{"compound": "ordered Ge0.5Si3.5C", "space_group": "No. 160", "system": "neutral interstitial C (C_{i}), 30-atom supercell, elemental reference states", "method": "HSE", "remark": "doubtful: it includes the strain energy of another functional's geometry", "formation enthalpy [eV]": 2.54}
{"compound": "Nb3MoCN2", "space_group": "No. 71", "method": "r²SCAN", "cell volume per atom [Å3/atom]": 11.8}
{"compound": "Ti3InS6", "space_group": "No. 164", "system": "neutral S monovacancy (V_{S}) (site 2 of 3), 30 atoms per supercell", "method": "r2SCAN+rVV10", "electronic density of states near the Fermi level (within about 0.4 eV) [states/eV per atom]": 0.530}
{"compound": "ordered VCoSi0.25Ge0.75", "space_group": "No. 215", "method": "GGA-PBEsol", "polycrystalline shear wave velocity [km/s]": 3.731, "elastic-constant Debye temperature TD [K]": 522.8}
{"compound": "Ni3Fe", "space_group": "No. 194", "system": "substitutional Ru impurity at the Fe site (Ru_{Fe}), substitution level 1/6", "method": "GGA-PBEsol", "lattice parameter a [Å]": 4.959, "cell parameter along the c axis [Å]": 4.029, "⟨d⟩ from the doped site to its 12 NNs [Å]": 2.494, "change in cell volume per atom [%]": 1.177}
{"compound": "VSnO4", "space_group": "No. 65", "method": "r2SCAN+rVV10", "magnetic moment [Bohr magnetons per atom]": 0.17}
{"compound": "Cs2AgNbS4(010) slab", "space_group": "No. 70", "system": "17.6-Å-thick slab", "method": "HSE", "ionization potential (IP) [eV]": 5.27}
{"compound": "HfVTa4Si4", "space_group": "P4/m", "method": "vdW-DF-C09", "remark": "doubtful: it includes the strain energy of another functional's geometry", "VTa2Si2–HfTa2Si2 mixing energy (P4/mbm endmembers as reference) [meV per atom]": 21.76}
{"compound": "Pb4SnSe2Te3(010) slab", "space_group": "No. 44", "system": "12.6-Å-thick slab", "method": "optB88-vdW", "E_vac − E_CBM [eV]": 3.49}
{"compound": "La2Rh4CuSn3", "space_group": "No. 115", "system": "neutral Sn on the Rh site (Sn_{Rh}) (site 3 of 3), 30 atoms per supercell", "method": "GGA-PBEsol", "electronic density of states near the Fermi level (within about 0.4 eV) [states/eV per atom]": 0.543}
{"compound": "SrCa2PSb", "space_group": "P4mm", "method": "r²SCAN", "C44 [GPa]": 12.20, "polycrystalline Poisson's ratio ν (Hill average)": 0.262, "polycrystalline longitudinal sound velocity [km/s]": 4.121, "polycrystalline shear wave velocity [km/s]": 2.340, "elastic-constant Debye temperature TD [K]": 236.6}
{"compound": "Si5C7", "space_group": "No. 6", "method": "HISS", "calculated maximum bandgap in the neighbourhood of the Fermi energy [eV]": 1.788, "calculated energy separation between the highest filled and lowest empty states [eV]": 1.788}
{"compound": "BaSrMgTaO6", "space_group": "No. 216", "system": "substitutional Zr impurity at the Sr site (Zr_{Sr}), substitution level 1/4", "method": "GGA-PBEsol", "electronic density of states near the Fermi level (within about 0.4 eV) [states/eV per atom]": 0.567}
{"compound": "SrLa2InN", "space_group": "No. 10", "method": "MS-B86bl", "electronic density of states near the Fermi level (within about 0.4 eV) [states/eV per atom]": 0.564}
{"compound": "AuCoF6", "system": "neutral F monovacancy (V_{F}) (site 2 of 3) in a sheet, 32 atoms per supercell", "method": "GGA-PBEsol", "M_tot per cell [Bohr magnetons]": 15, "largest local spin magnetic moment μ_spin [Bohr magnetons]": 2.812}
{"compound": "Hf3Rh2NiInAl2", "space_group": "No. 8", "system": "neutral Hf on the Al site (Hf_{Al}), 27-atom supercell, elemental reference states", "method": "PET-MAD-S 1.6 (machine-learned potential)", "formation enthalpy [eV]": 1.23}